DFT results

Ag7Rh in No. 225, neutral silver vacancy (next to 12 Ag), Ag-rich limit, 32-atom supercell by optB88-vdW (remark: doubtful: it includes the strain energy of another functional's geometry) → defect formation energy 0.69 eV
V3Cr5 in Im-3m, neutral V-on-Cr antisite (next to 2 Cr and 6 V), 32-atom cell, Cr-rich by vdW-DF2 (remark: doubtful: it includes the strain energy of another functional's geometry) → defect formation energy 0.14 eV
Nb3WVC5 in R3m, neutral C vacancy (site 5 of 5), 40-atom cell, from the pure elements by PET-MAD-S 1.6 (machine-learned potential) → defect formation energy -0.30 eV
TaZr2HfSe8 in No. 12, neutral interstitial zirconium, vs. pure elements, 24 atoms/cell by r2SCAN+D3(BJ) → defect formation energy -1.89 eV
Cu3TeS3F in No. 160, neutral interstitial copper, vs. pure elements, 32 atoms/cell by hybrid DFT (HSE06) (remark: doubtful: it includes the strain energy of another functional's geometry) → defect formation energy 1.67 eV
LaKSiSe4 in No. 4, neutral antisite selenium on the silicon sublattice, vs. pure elements, 28 atoms/cell by DFT (PBEsol) → defect formation energy 3.01 eV
GaRhSe3, neutral gallium vacancy in a sheet, vs. pure elements, 20 atoms/cell by DFT (r2SCAN) → defect formation energy 3.02 eV
BiCuBaAs in No. 129, neutral bismuth vacancy, vs. pure elements, 32 atoms/cell by PET-OMat-S (machine-learned potential) → defect formation energy 0.32 eV
Pt3VLa2Si4 in No. 115, neutral interstitial platinum, vs. pure elements, 30 atoms/cell by MACE-MPA-0 (machine-learned potential) → defect formation energy 1.23 eV
ZrNb2MoN4 in P3m1, neutral N interstitial, 32-atom cell, from the pure elements by DFT (PBEsol) → defect formation energy 3.22 eV
InBaLiCl6 in No. 149, neutral oxygen interstitial defect, vs. pure elements, 27 atoms/cell by hybrid DFT (HSE06) → defect formation energy 0.92 eV
Na2LiCoH6 in P-3m1, neutral Co-on-Li antisite, 60-atom cell, from the pure elements by hybrid DFT (HSE06) → defect formation energy 0.79 eV
Sn2Ge3SSe4 in No. 8, neutral germanium vacancy (site 1 of 3), vs. pure elements, 30 atoms/cell by DFT (PBEsol) → defect formation energy 0.40 eV
CdPb5Se3Te3 in No. 1, neutral antisite tellurium on the lead sublattice (next to 5 Se and 1 Te), vs. pure elements, 24 atoms/cell by PET-OMat-S (machine-learned potential) → defect formation energy 1.48 eV
In5Ti2Zr in No. 139, neutral antisite zirconium on the indium sublattice (next to 6 In, 4 Ti and 2 Zr), vs. pure elements, 32 atoms/cell by hybrid DFT (HSE06) (remark: doubtful: it includes the strain energy of another functional's geometry) → defect formation energy 0.59 eV
Ni3TiSi4 in No. 6, neutral interstitial titanium, vs. pure elements, 32 atoms/cell by r2SCAN+rVV10 (remark: doubtful: a label or description may not fit the structure that was computed) → defect formation energy -0.77 eV
In2Ga2S3Se in R3m, neutral S-on-In antisite (site 2 of 2), 32-atom cell, from the pure elements by r2SCAN+D3(BJ) → defect formation energy 2.74 eV
LaIrAs2 in R-3m, neutral Ir vacancy, 32-atom cell, from the pure elements by BEEF-vdW (remark: doubtful: it includes the strain energy of another functional's geometry) → defect formation energy 2.75 eV
Ga4NP2As in No. 25, neutral arsenic vacancy, vs. pure elements, 32 atoms/cell by PET-MAD-S 1.6 (machine-learned potential) → defect formation energy 2.38 eV
CaCu11Si in P-1, neutral Cu vacancy (next to 1 Ca, 12 Cu and 1 Si), 26-atom cell, from the pure elements by hybrid DFT (HSE06) (remark: doubtful: it includes the strain energy of another functional's geometry) → defect formation energy 0.83 eV
Pb3Mg3S4Se2 in No. 5, neutral antisite selenium on the sulfur sublattice (3-fold site), vs. pure elements, 36 atoms/cell by hybrid DFT (HSE06) (remark: doubtful: it includes the strain energy of another functional's geometry) → defect formation energy 0.09 eV
Cu7Ge in No. 225, neutral antisite germanium on the copper sublattice (next to 12 Cu), Ge-rich limit, 32-atom supercell by r2SCAN+SOC (remark: doubtful) → defect formation energy 0.23 eV
AuNbHf in No. 129, neutral antisite hafnium on the niobium sublattice, vs. pure elements, 24 atoms/cell by TM (remark: doubtful: it includes the strain energy of another functional's geometry) → defect formation energy 0.19 eV
InFe3 in No. 194, neutral antisite iron on the indium sublattice, In-rich limit, 24-atom supercell by MS1 (remark: doubtful: it includes the strain energy of another functional's geometry) → defect formation energy 1.25 eV